When SrMg2Sb2 [I4/mmm] is calculated with GGA-PBEsol, the formation energy is -0.66 eV per atom.